Simulation summary

cubic Ga1 Mn1 Ni1 Rh1(110) slab [F-43m], 8.3 Å thick by DFT-PBEsol => net spin moment 1.06 μB per atom
tetragonal Al4 Hf1 Mn2 [I4/mmm] by DFT-r2SCAN => net spin moment 0.75 μB per atom
orthorhombic Co3 Cu1 Nb2(010) slab [Ama2], 12.3 Å thick by DFT-r2SCAN => net spin moment 0.94 μB per atom
tetragonal Cs4 O4 Ru1(100) slab [I4/m], 4.3 Å thick by HISS (remark: not the ground state) => net spin moment 0.22 μB per atom
MnNiSTe [R3m] by rVV10 => net spin moment 0.86 μB per atom
orthorhombic B3 Fe1 Mn1(001) slab [Cmcm], 8.8 Å thick by DFT-PBEsol => net spin moment 0.63 μB per atom
cubic Co1 Ga1 Pt1 Sc1(110) slab [F-43m], 4.3 Å thick by DFT-r2SCAN => net spin moment 0.16 μB per atom
tetragonal Fe4 Sn6 Y1(001) slab [I-42m], 4.7 Å thick by DFT-HSE06 => net spin moment 1.18 μB per atom
rhombohedral Co2 Ga4 Ir1 Ni1 [R-3m] by HISS => net spin moment 0.34 μB per atom
tetragonal Mn1 Pt2 Zr1(100) slab [I4/mmm], 8.0 Å thick by mBEEF => net spin moment 1.07 μB per atom
tetragonal Co1 Fe1 Zn1 [I4mm] by DFT-PBEsol => net spin moment 1.24 μB per atom
Ba3 Cu2 O5, (010) slab, around 8 Å in thickness, indices relative to the ordered structure's axes, outermost Ba exchanged for Sr by DFT-PBEsol => net spin moment 0.10 μB per atom
Fe1 Ga6 Y2, (111) slab, around 15 Å in thickness, indices relative to the ordered structure's axes, outermost Ga exchanged for In by DFT-r2SCAN => net spin moment 0.26 μB per atom
BaMn2Ge2 [I4/mmm], (101) surface, 3.8 Å film by DFT-HSE06 => net spin moment 1.60 μB per atom
triclinic Co3 Mn1 Pt3 Re2 V3 [P-1] by DFT-r2SCAN (remark: doubtful) => net spin moment 0.41 μB per atom
hexagonal Pt3 V1(0001) slab [P63/mmc], 6.7 Å thick by AM05 => net spin moment 0.13 μB per atom